Simulation summary

compound  space group  theory  calculated widest gap in the density of states around E_F [eV]  calculated energy gap between occupied and unoccupied states [eV]
SnGeSi2O8  C2  HSE06@PBE  5.149  5.149